DFT results

Formula  Symmetry  Case  Method  Remark  Result
C2H6N4Se2  P21/c, monoclinic  pressurized to 4.5 GPa  HSE06+D3  without LO-TO splitting  highest Γ-point phonon frequency 3443 1/cm
WPt3  Pm-3n, cubic  -  HSE06  -  density of states within about 0.2 eV of the Fermi energy 0.234 states/eV per atom